HSE06 hybrid DFT predicts that GaSeSi (space group #166) (carriers: electrons) has an electron mass in HSE06, in the lightest direction of 0.18 mₑ, an electron mass in HSE06, in the heaviest direction of 0.19 mₑ, a density-of-states mass of the electrons in HSE06 of 0.18 mₑ, an assured density-of-states mass of the electrons in HSE06 of 0.15 mₑ, a complexity factor of the electrons in HSE06 of 1 and an assured complexity factor of the electrons in HSE06 of 0.9.
r2SCAN meta-GGA gives CoO2 (space group #62) a mean linear thermal expansion at 300 K in the full quasi-harmonic approximation by r2SCAN of 6.0 10⁻⁶/K, a share of the positive part of the expansion at 300 K that modes with a negative Grüneisen parameter cancel, by r2SCAN of 0.00 % and a mismatch of the mean linear thermal expansion from 300 to 1000 K with 11 × 10⁻⁶/K by r2SCAN of 2.9 10⁻⁶/K.
phonons at Γ and the response to a field (r2SCAN) predicts that Sc3InS6 (space group R3) has a static permittivity, as AMSET was given it of 20.8 and a polar phonon's effective energy of 43 meV.
Boltzmann equation in r2SCAN+rVV10 gives Au3TaTe4 (space group #215) (temperature: 300) a mean lattice thermal conductivity at 300 K by the Boltzmann equation in r2SCAN of 1.83 W/(m K), a lattice thermal conductivity in its worst direction at 300 K by the Boltzmann equation in r2SCAN of 1.83 W/(m K), a ratio of the best direction's lattice thermal conductivity to the worst's at 300 K by the Boltzmann equation in r2SCAN of 1.00, a mean width of the phonons, as a share of their frequency, at 300 K by the Boltzmann equation in r2SCAN of 2.93 % and a share of the lattice thermal conductivity that is tunnelling between modes at 300 K by the Boltzmann equation in r2SCAN of 2.66 %.
r2SCAN+rVV10 gives Bi14O26Te7 (space group #42) a formation energy of -1.22 eV/atom.
r2SCAN meta-GGA gives Ag (space group #12) a shear modulus of 23 GPa and a Young's modulus of 65 GPa. As measured, Ag (Fm-3m) has a shear modulus of 30 GPa (bulk) and a Young's modulus of 83 GPa (bulk reference value).
HSE06 hybrid DFT predicts that half-Heusler PtSbSc has a calculated band gap of 0.95 eV.
r2SCAN+rVV10 gives IrNaSe2 (space group #166) a shear modulus of 36 GPa and a Young's modulus of 91 GPa.
TASK gives As2Si2Zn (space group #141) a calculated excess of the least direct gap over the band gap in TASK of 0.00 eV.
HSE06 with spin-orbit coupling gives AsSbSe3 (space group #156) an excess of the least direct gap over the band gap by HSE06 with spin-orbit coupling of 0.01 eV and a narrowing of HSE06's band gap by spin-orbit coupling of 0.12 eV.
r2SCAN+DMFT at 600 K with a fixed double counting gives BCo2 (space group #140) (double counting: fixed, bands: r2scan, kelvin: 600) a resistivity's change with a tenth of the assumed scattering rate of 46 %.
r2SCAN+rVV10 gives HgMgSb4 (space group #22) a formation energy of -0.06 eV/atom.
r2SCAN's bands with HSE06's correction to the gap (with spin-orbit coupling) predicts that Cs2NiTe2 (space group #55) (temperature: 600, doping: 21) has a calculated band gap with spin-orbit coupling, negative for an overlap of 1.84 eV.
r2SCAN+rVV10 with the gap of HSE06, with independent particles predicts that 2H-MoS2 (space group P63/mmc) has a film's extinction coefficient k at 365 nm of 2.40 and a film's refractive index n at 365 nm of 3.77.
r2SCAN meta-GGA gives C18Fe12Th11 (space group #217) a formation energy of -0.25 eV/atom.
PBEsol, with HSE06's band energies predicts that AlTe (space group P-3m1) (carriers: electrons) has an electron mobility from full matrix elements, along the best axis of 110 cm²/(V s), an electron mobility in the basal plane, where the crystal is tetragonal, trigonal or hexagonal of 60 cm²/(V s), an electron mobility along c, where the crystal is tetragonal, trigonal or hexagonal of 110 cm²/(V s), a weighted electron mobility, the mobility times the density-of-states mass to the power 3/2 of 100 cm²/(V s), a momentum relaxation time of electrons of 18 fs and a size of the Seebeck coefficient with 10¹⁸ electrons per cm³, by that model of 460 μV/K.
Boltzmann equation in r2SCAN+U gives BiO12SmV2W2 (space group #4) a share of the lattice thermal conductivity that is tunnelling between modes at 300 K by the Boltzmann equation in r2SCAN+U of 18.87 % and a mean width of the phonons, as a share of their frequency, in r2SCAN+U at 300 K of 2.3 %.
r2SCAN, on the structure from r2SCANh predicts that AsIn3O8RuSi2Sn3 (space group #160) has an electronic permittivity in r2SCAN of 7.87.
r2SCAN meta-GGA predicts that Al2Cu (space group #71) has a width of the hyperbolic range of photon energy of 0.00 eV, a chroma C* of 4, a lightness L* of 88, a redness a* of 4, a yellowness b* of 2 and a least plasma energy over polarisations of 9.32 eV.
r2SCAN+DMFT at 600 K with a fixed double counting gives Fe11Sb10Ta9 (space group #115) (double counting: fixed, bands: r2scan, kelvin: 600) a resistivity's change with a tenth of the assumed scattering rate of 1 %, a paramagnet's power factor at 600 K by DMFT of 0.5 μW/(cm K²) and a paramagnet's electronic thermal conductivity at 600 K by DMFT of 0.6 W/(m K).
r2SCAN meta-GGA gives CoCu (0001) (space group #164) a surface energy of 1.62 J/m2.
Boltzmann equation in PET-MAD, on a structure that the potential relaxed and DFT didn't predicts that Ga2GeN4Zn (space group #31) (temperature: 300) has a share of the lattice thermal conductivity that is tunnelling between modes at 300 K by the Boltzmann equation in a learned potential of 0.26 %, a share of the heat-carrying phonons' scattering that is by four-phonon collisions at 300 K by the Boltzmann equation in a learned potential of 3.7 %, a free path beyond which half of the heat is carried at 300 K by the Boltzmann equation in a learned potential of 541.0 nm, a lattice thermal conductivity along a at 300 K by the Boltzmann equation in a learned potential of 87.34 W/(m K), a lattice thermal conductivity along b at 300 K by the Boltzmann equation in a learned potential of 92.33 W/(m K) and a lattice thermal conductivity along c at 300 K by the Boltzmann equation in a learned potential of 97.69 W/(m K).
r2SCAN meta-GGA predicts that Co2Fe3Se13 (space group #11) has a bulk modulus of 56 GPa.
r2SCAN meta-GGA gives ZnReN3 (space group R3c) a shear modulus of 31 GPa and a Young's modulus of 89 GPa.
r2SCAN meta-GGA gives RhCuAl3 (space group P3m1) (spin-orbit: if heavy) a resistivity at 300 K of a square wire 8 nm wide in r2SCAN, with any correction for spin-orbit coupling of 23.0 μΩ cm.
r2SCAN meta-GGA predicts that Ca8Mg2NiPt (space group Imm2) has a shear modulus of 12 GPa and a Young's modulus of 33 GPa.
HSE06 hybrid DFT gives BLaN2 (space group #36) a calculated band gap of 3.17 eV.
r2SCAN+rVV10 gives CaPbSnTe3 (space group #44) a formation energy of -0.88 eV/atom.
r2SCAN meta-GGA gives Al5Mn3 (space group #139) a density of 4.42 g/cm³, an energy above competing phases of -10 meV/atom, a cohesive energy of 3.74 eV/atom and a states at Fermi level of 0.29 per eV per atom.
r2SCAN+rVV10 gives CdCl2S4SnTi (space group #156) a magnetic moment of 0.00 μB/atom.
r2SCAN+rVV10 gives BBi (space group #216) a density of 8.92 g/cm³, an energy above competing phases of 754 meV/atom and a cohesive energy of 3.67 eV/atom.
r2SCAN meta-GGA predicts that Li21Cr6Mn2Si16H2F17 (space group I4/mmm) has a formation energy of -1.79 eV/atom.